DFT results

compound  symmetry  theory  remark  lowest optical phonon frequency at Γ (imaginary shown as negative) [cm⁻¹]
ordered ZnS$_{0.25}$Se$_{0.25}$Te$_{0.5}$  P3m1, no. 156  PBEsol  -  34.38
AuSbTe2  R3m  PET-MAD-S 1.6 (machine-learned potential)  -  60.13
CdHgZn3S5  R3m  SevenNet-0 (machine-learned potential)  -  25.44
CrAu$_3$  Pm-3m, no. 221  PBEsol  -  90.49
ordered PtGe$_{0.5}$Si$_{0.5}$  Pmma, no. 51  PBE  -  52.15
ordered Hf$_{0.5}$Zr$_{0.5}$NiSn  R3m, no. 160  PET-OMat-S+D3(BJ) (machine-learned potential)  -  114.7
TiNiSi  P4/nmm  PBE  -  166.9
ordered Ga$_{0.8}$Al$_{0.2}$Sb  R3m, no. 160  PET-OMat-S+D3(BJ) (machine-learned potential)  -  32.00
ordered Hf$_{0.5}$Ti$_{0.5}$GeSi  F222, no. 22  PET-OMat-S (machine-learned potential)  -  103.8
WPBr  R3m  PET-OMAD-S+D3(BJ) (machine-learned potential)  -  166.4
Nb$_2$WCrN$_2$  P4mm, no. 99  PBE  -  123.8
ordered ReNi$_2$Ga$_{0.5}$Al$_{0.5}$  C2/m, no. 12  PET-OMat-S (machine-learned potential)  -  78.10
CoCu  P-6m2  SevenNet-l3i5 (machine-learned potential)  -  125.4
CoCu$_2$  P-3m1, no. 164  MEAM (force field)  -  107.0
ScInO$_3$  R-3, no. 148  PBEsol  -  138.7
Mn$_2$IrCoGe$_2$  P-6m2, no. 187  SevenNet-l3i5 (machine-learned potential)  -  -95.00
Sb$_2$STe$_2$  R3m, no. 160  MACE-MPA-0+D3(BJ) (machine-learned potential)  -  59.65
ZrTi$_2$FeNi$_2$  P2$_1$/m, no. 11  MACE-MPA-0 (machine-learned potential)  doubtful  31.54
In$_3$PSb$_2$  P3m1, no. 156  PET-OMAD-S (machine-learned potential)  -  29.99
SnSi$_5$  P3m1, no. 156  PET-OMAD-S (machine-learned potential)  -  57.53
PdNiGeSi  Pmc21  PET-OMat-S (machine-learned potential)  -  111.2
Ca$_2$AgZn  Amm2, no. 38  PBEsol  -  89.19
ordered Ga$_{0.8}$Al$_{0.2}$P  R3m, no. 160  PET-OMat-S (machine-learned potential)  -  56.80
ordered W$_{0.5}$Mo$_{0.5}$S$_{0.5}$Se$_{1.5}$  Pmn2$_1$, no. 31  r2SCAN+D3(BJ)  -  24.31
ordered Ta$_{0.5}$Nb$_{0.5}$As$_{0.5}$P$_{0.5}$  Imm2, no. 44  PBEsol  -  157.8
Zr$_4$CoAu  I422, no. 97  EAM (force field)  -  63.44
Cd$_2$PI  R3m, no. 160  PET-MAD-S 1.6 (machine-learned potential)  -  34.10
AuCuSn$_2$  Imm2, no. 44  MACE-MPA-0 (machine-learned potential)  -  34.58
CoNiGeSi  Pmc2$_1$, no. 26  MACE-MPA-0 (machine-learned potential)  -  134.7
CoNi$_2$Cu$_2$  I4/mmm, no. 139  EAM (force field)  -  117.3
Na$_2$CoSnO$_4$  C2/m, no. 12  PBE  -  147.0
CoAuSi$_2$  Pmn2$_1$, no. 31  SevenNet-l3i5 (machine-learned potential)  -  29.98